DFT results

periodic bulk crystal of ZrF4 (space group C2/c), etch reaction ZrF4(s) + Hhfac(g) → ZrF3(hfac)(g) + HF(g) / HSE06-D3(BJ)//r2SCAN+rVV10 (remark: only r2SCAN+rVV10 has a lab check's verdict) / overall reaction energy per atom removed: 2.22 eV
fluorinated monoclinic HfO2(-111), with 18.3 F per nm², reaction Hf* + 4 F* + HI(g) → Hf vacancy + HfF3I(g) + HF(g) at a top Hf atom (originally bonded to already come out onto the surface, 6.3 Å from its site, and has 6 F), in a rebuilt form of the surface, 1.31 nm² cell / rev-vdW-DF2//r2SCAN+rVV10 (remark: r2SCAN+rVV10 missed its lab check on which materials etch; the surface has many rebuilt forms, and lower ones may exist; the surface is metastable, as it has a lower form) / overall reaction energy per atom removed: 2.61 eV
amorphous AlOF, reaction Al* + 3 F* + 3 HCOOH(g) → Al vacancy + Al(HCOO)3(g) + 3 HF(g) at a top Al atom (originally bonded to 4 F and 2 O), rebuilt surface structure, A_cell = 1.39 nm² / HSE06-D3(BJ)//r2SCAN+rVV10 (remark: r2SCAN+rVV10 missed its lab check on which materials etch; one site of one small amorphous model) / overall reaction energy per atom removed: 5.12 eV
periodic bulk crystal of CuCl2 (space group C2/m), etch reaction CuCl2(s) + 2 CO(g) → CuCl2(CO)2(g) / r2SCAN+rVV10 / overall reaction energy per atom removed: 0.74 eV
NiCl2(10-14) with one added NiCl2 unit, reaction Ni* + 2 Cl* + PMe3(g) → NiCl2(PMe3)(g) at the added Ni atom (originally bonded to 4 Cl), 1.44 nm^2 surface supercell / rev-vdW-DF2//r2SCAN+rVV10 (remark: not checked against measurements; a structure isn't fully relaxed; another spin state is close in energy) / overall reaction energy per atom removed: -0.89 eV
(110) surface of MgF2, reaction Mg* + 2 F* + 2 SiCl4(g) → Mg vacancy + MgCl2(g) + 2 SiFCl3(g) at a top Mg atom (originally bonded to 5 F), 1.58 nm^2 surface supercell / RPBE//r2SCAN+rVV10 (remark: r2SCAN+rVV10 missed its lab check on which materials etch) / overall reaction energy per atom removed: 3.10 eV
amorphous AlF3, reaction Al* + 3 F* + Hacac(g) → Al vacancy + AlF2(acac)(g) + HF(g) at a top Al atom (originally bonded to 5 F), 1.39 nm^2 surface supercell / r2SCAN+rVV10 (remark: this method missed its lab check on which materials etch; one site of one small amorphous model) / overall reaction energy per atom removed: 3.20 eV
(10-14) surface of CoCl2, reaction Co* + 2 Cl* + Hacac(g) → Co vacancy + CoCl(acac)(g) + HCl(g) at a top Co atom (originally bonded to 5 Cl), 1.49 nm^2 surface supercell / r2SCAN+rVV10 (remark: this method missed its lab check on which materials etch) / overall reaction energy per atom removed: 2.45 eV
amorphous Al2O3 with 7.2 F per nm², reaction Al* + 3 F* + Hacac(g) → Al vacancy + AlF2(acac)(g) + HF(g) at a top Al atom (originally bonded to 2 O and 2 F), 1.11 nm² cell / RPBE//r2SCAN+rVV10 (remark: r2SCAN+rVV10 missed its lab check on which materials etch; one patch of a glass that a learned potential made; the surface is metastable, as it has a lower form) / overall reaction energy per atom removed: 0.87 eV
fivefold site of ScF3(100), reaction Sc* + 3 F* + Ga(NMe2)3(g) → Sc vacancy + ScF2(NMe2)(g) + GaF(NMe2)2(g) at a top Sc atom (originally bonded to 5 F), 1.62 nm^2 surface supercell / ωB97M-V//r2SCAN+rVV10 (remark: r2SCAN+rVV10 missed its lab check on which materials etch; the vacancy's form may be peculiar to r2SCAN+rVV10) / overall reaction energy per atom removed: 6.00 eV
periodic bulk crystal of ZrF4 (space group C2/c), etch reaction ZrF4(s) + 3 HCOOH(g) → ZrF(HCOO)3(g) + 3 HF(g) / rev-vdW-DF2//r2SCAN+rVV10 (remark: only r2SCAN+rVV10 has a lab check's verdict) / overall reaction energy per atom removed: 2.61 eV
Rh (bulk) (space group Fm-3m), etch reaction Rh(s) + 2 HCl(g) + CO(g) → RhCl2(CO)(g) + H2(g) / r2SCAN+rVV10 / overall reaction energy per atom removed: 0.81 eV
fluorine-passivated β-Ga2O3(010) with 11.6 fluorine atoms per nm², reaction Ga* + 3 F* + CO(g) → Ga vacancy + GaF3(CO)(g) at a top Ga atom (originally bonded to 3 F and 2 O), 1.37 nm^2 surface supercell / r2SCAN+rVV10 (remark: not checked against measurements; the surface is metastable, as it has a lower form) / overall reaction energy per atom removed: 4.36 eV
fluorinated wurtzite ZnO(10-10) with 11.9 F/nm², reaction Zn* + 2 F* + 2 H2(g) → Zn vacancy + ZnH2(g) + 2 HF(g) at a top Zn atom (originally bonded to 4 F and 1 O), 1.34 nm^2 surface supercell / rev-vdW-DF2//r2SCAN+rVV10 (remark: r2SCAN+rVV10 missed its lab check on which materials etch; the surface is metastable, as it has a lower form) / overall reaction energy per atom removed: 3.20 eV
(110) surface of ZnF2, reaction Zn* + 2 F* + 2 SiH4(g) → Zn vacancy + ZnH2(g) + 2 SiH3F(g) at a top Zn atom (originally bonded to 5 F), 1.65 nm^2 surface supercell / RPBE//r2SCAN+rVV10 (remark: r2SCAN+rVV10 missed its lab check on which materials etch) / overall reaction energy per atom removed: 0.75 eV
periodic bulk crystal of ZnCl2 (space group Pna21), etch reaction ZnCl2(s) + C2H6(g) → ZnCl(C2H5)(g) + HCl(g) / ωB97M-V//r2SCAN+rVV10 (remark: only r2SCAN+rVV10 has a lab check's verdict) / overall reaction energy per atom removed: 3.03 eV
periodic bulk crystal of InF3 (space group R-3c), etch reaction InF3(s) + CH4(g) → InF2(CH3)(g) + HF(g) / r2SCAN+rVV10 / overall reaction energy per atom removed: 4.09 eV
(10-14) surface of MgCl2, reaction Mg* + 2 Cl* + NH3(g) → Mg vacancy + MgCl2(NH3)(g) at a top Mg atom (originally bonded to 5 Cl), 1.56 nm^2 surface supercell / ωB97M-V//r2SCAN+rVV10 (remark: not checked against measurements) / overall reaction energy per atom removed: 2.12 eV
bulk GaF3 (space group R-3c), etch reaction GaF3(s) + 3 CH4(g) → Ga(CH3)3(g) + 3 HF(g) / RPBE//r2SCAN+rVV10 (remark: only r2SCAN+rVV10 has a lab check's verdict) / overall reaction energy per atom removed: 4.01 eV
periodic bulk crystal of In2O3 (space group Ia-3), etch reaction 1/2 In2O3(s) + 3 HCl(g) + 2 N2H4(g) → InCl3(N2H4)2(g) + 1.5 H2O(g) / ωB97M-V//r2SCAN+rVV10 (remark: only r2SCAN+rVV10 has a lab check's verdict) / overall reaction energy per atom removed: -2.53 eV
amorphous HfF4, reaction Hf* + 4 F* + 3 C2H6(g) → Hf vacancy + HfF(C2H5)3(g) + 3 HF(g) at a top Hf atom (originally bonded to 6 F), 1.39 nm^2 surface supercell / HSE06-D3(BJ)//r2SCAN+rVV10 (remark: r2SCAN+rVV10 missed its lab check on which materials etch; one site of one small amorphous model) / overall reaction energy per atom removed: 9.86 eV
periodic bulk crystal of SnF4 (space group I4/mmm), etch reaction SnF4(s) + CH4(g) → SnF3(CH3)(g) + HF(g) / rev-vdW-DF2//r2SCAN+rVV10 (remark: only r2SCAN+rVV10 has a lab check's verdict) / overall reaction energy per atom removed: 1.68 eV
periodic bulk crystal of LaF3 (space group P-3c1), etch reaction LaF3(s) + 3 C2H6(g) → La(C2H5)3(g) + 3 HF(g) / rev-vdW-DF2//r2SCAN+rVV10 (remark: only r2SCAN+rVV10 has a lab check's verdict) / overall reaction energy per atom removed: 12.19 eV